AlAs2B in P-4m2, fixed GaBAs2 cell by GGA-PBEsol -> ⟨d_NN⟩ 2.208 Å, average distance from the Al site to its 4 nearest neighbors 2.394 Å
ordered Cd0.5Hg0.5S0.5Se0.5 in P3m1 by GGA-PBEsol -> isotropic shear modulus μ (Hill approximation) 14.92 GPa, aggregate Young's modulus Y (VRH) 41.08 GPa, c11 76.82 GPa, c12 48.23 GPa, c13 40.02 GPa, c33 88.45 GPa
rock-salt zirconium carbide in Fm-3m by GGA-PBEsol -> compression modulus 237 GPa [experiment: bulk modulus = 223 GPa (cubic, polycrystal, 293 K)]
HfPdRuSi2 in I-4m2 by r²SCAN -> mean atomic volume 15 A^3/atom